| crystal | space group | functional | remark | effective mass of electrons [m_0] |
|---|---|---|---|---|
| Ca3Hf2O7 | No. 139 | DFT (PBEsol) | - | 0.51 |
| NiNb2O6 | C2/m | vdW-DF | doubtful | 4.63 |
| ordered Mg0.25Cd0.75Se0.5Te0.5 | No. 35 | DFT (PBEsol) | - | 0.09 |
| KAlS2 | No. 40 | SG4 | - | 0.38 |